monoclinic RbAuBrCl2 (space group C2/m) by r2SCAN+rVV10 → dNN(Au–Cl) 2.34 angstrom, dNN(Au–Br) 2.43 angstrom, dNN(Rb–Cl) 3.42 angstrom
orthorhombic MgAu3Al (space group Pmmm) by r2SCAN → dNN(Au–Al) 2.61 angstrom, dNN(Mg–Au) 2.94 angstrom